Computed values

[r2SCAN ΔSCF on r2SCAN+rVV10 geometries] pristine (010) facet of Pnma NiSi (smallest lattice constant b), surface Ni atom (bonded to 4 Si, and to Cl of the adsorbate; 0.2 Å above the adsorbate-free surface's top heavy atom) beside reacted SiMeCl3 (split into CH3Cl2Si (on Ni and Si) and Cl (on Si)), coverage 0.89 per nm² (remark: its lab check passed, but had no case like this; the thin slab distorts; the surface is metastable, as it has a lower form; other products may be lower): Ni 2p3/2 chemical shift referenced to the substrate's own Ni 2p3/2 line = -0.89 eV, initial-state Ni 2p3/2 chemical shift referenced to the substrate signal = -0.91 eV, screening component of the substrate-referenced nickel 2p3/2 binding-energy shift = 0.02 eV